Simulation summary

Task: estimate the detailed balance with unit sticking on rev-vdW-DF2 result for the AlH$_{2}$(N(CH$_{3}$)$_{2}$) adsorbate on Mo(110) (remark: this method missed its lab check on binding energies).
Answer: log10(k$_{des}$/s⁻¹) at 200 °C -15.2, log10(k$_{des}$/s⁻¹) at 300 °C -9.5 and log10(k$_{des}$/s⁻¹) at 400 °C -5.4

Q: What does detailed balance with unit sticking on r2SCAN+rVV10//rev-vdW-DF2 give for MoF3 adsorbed on Mo/Si-terminated tetragonal MoSi2(110) (remark: the same calculation in rev-vdW-DF2 missed its lab check on binding energies)?
A: The log10(k$_{des}$/s⁻¹) at 200 °C is -25.1, the log10(k$_{des}$/s⁻¹) at 300 °C is -17.6 and the log10(k$_{des}$/s⁻¹) at 400 °C is -12.4.

Q: What does detailed balance with unit sticking on optB88-vdW//rev-vdW-DF2 give for Ru(PhEt)(chd) adsorbed on Ru(10-11) (PhEt: ethylbenzene, chd: 1,3-cyclohexadiene) (remark: the same calculation in rev-vdW-DF2 missed its lab check on binding energies)?
A: The log10(k$_{des}$/s⁻¹) at 200 °C is -4.0, the log10(k$_{des}$/s⁻¹) at 300 °C is -0.2 and the log10(k$_{des}$/s⁻¹) at 400 °C is 2.5.